DFT results

Fe3Cr5Ba (space group Amm2) by r2SCAN → crystal density 5.64 g cm⁻³, energy relative to competing phases 292 meV atom⁻¹, cohesive energy per atom 3.43 eV/atom, density of states at the Fermi level 0.60 per eV per atom
Mn6Fe (space group C2/m) by r2SCAN → shear modulus μ 50 GPa, Young's modulus of elasticity 125 GPa
Zn3La2P4 (space group P21/m) by r2SCAN+rVV10 → V/N 21.3 Å^3/atom
Ga2O (space group P21/c) by PET-MAD, harmonic, on a structure that the potential relaxed and DFT didn't → lowest Γ-point optical phonon frequency from a machine-learned potential (negative if imaginary) -16 cm^-1, maximum phonon frequency at Γ from a machine-learned interatomic potential (no NAC) 693 cm^-1, phonon ω_min over cell-doubling q (ML potential, < 0 if imaginary) -35 cm^-1, wavenumber of the largest imaginary mode from a machine-learned force field (written as negative, 0 if absent) -35 cm^-1, maximum phonon frequency (machine-learning potential) 695 cm^-1
Hf2O3Se (space group P21/c) by r2SCAN+rVV10 → crystal density 10.24 g cm⁻³, energy relative to competing phases 75 meV atom⁻¹, cohesive energy per atom 7.31 eV/atom
Re2Nb2Ba3K2O13 (space group I4/mmm) by HSE06 → calculated bandgap 0.00 eV
Si3O6Br (space group C2/m), start: HSE06 by G0W0@HSE06 → smallest direct quasiparticle gap from G0W0 on top of HSE06 5.78 eV, Eg^dir − Eg (HSE06+G0W0) 0.00 eV
In2BiTe4 (space group I4/m) by r2SCAN+rVV10 → formation energy per atom -0.30 eV/atom